* SiC (silicon carbide) (P6₃mc, No. 186), substitutional Ta on the Si site at the C core of the basal 30° Shockley partial dislocation, 4H polytype, Burgers vector 1/3⟨1-100⟩, line along ⟨11-20⟩, glide plane (0001), core structure: glide set, with its core atoms paired along the line, one defect per 12.3 Å of line: r2SCAN (remark: this method missed its lab check in Si) binding energy to the dislocation (positive if they attract, Fermi level 0.44 eV above the valence band) 0.79 eV, binding energy to the dislocation (positive if they attract, Fermi level 1.85 eV above the valence band) 1.96 eV
* Si (silicon) (Fd3̄m, No. 227), Pd dopant on the Si lattice site at the Shockley partial with 90° between its line and Burgers vector, Burgers vector 1/6⟨112⟩, line along ⟨110⟩, glide plane (111), core structure: glide set, with the double-period reconstruction, one defect per 15.4 Å of line: dielectric-dependent r2SCAN hybrid on r2SCAN geometries (remark: the same calculation in r2SCAN missed its lab check) binding energy to the dislocation (positive if they attract, charge 0) 1.27 eV